First-principles data

| formula | case | method | remark | energy relative to the bulk monoclinic (P21/c) phase and free H2O at 0 K [meV per cation] |
|---|---|---|---|---|
| a free-standing (101) film of 8 cation layers cut from monoclinic (P21/c) HfO2 | with 2 H2O taken up on each face per 41 Å² cell | LDA on r2SCAN+rVV10 geometries | not checked against measurements | 78.0 |